* monoclinic O6Si2Ti [C2, monoclinic]: LAK (remark: doubtful) mean electron mass 7.70 m_e
* orthorhombic ordered AlP0.5As0.5 [Pmn2_1, orthorhombic]: PBEsol+D3(BJ) (remark: doubtful) mean electron mass 0.31 m_e
* In2AlN3 [Cmc21], +2.25% biaxial strain in the (100) plane: PBE+D4 mean electron mass 0.09 m_e
* tetragonal Ba2O6PbTi [P4/mmm, tetragonal]: DFT (PBEsol) mean electron mass 0.30 m_e
* rhombohedral Li7O6Ta [R3, rhombohedral], -1.5% uniaxial strain along [1-100]: DFT (PBEsol) (remark: doubtful) mean electron mass 2.40 m_e
* tetragonal NbOCl3 (niobium oxytrichloride) [P4_2/mnm, tetragonal], at 4.5 GPa: rev-vdW-DF2 mean electron mass 0.99 m_e
* monoclinic ordered Ga0.5Al1.5O3 [Cm, monoclinic], +2% uniaxial strain along [100]: DFT (PBE) mean electron mass 0.35 m_e
* HfSSe, 2D sheet, +3.2% uniaxial strain along a shortest lattice vector: r2SCAN meta-GGA (remark: doubtful) mean electron mass 0.40 m_e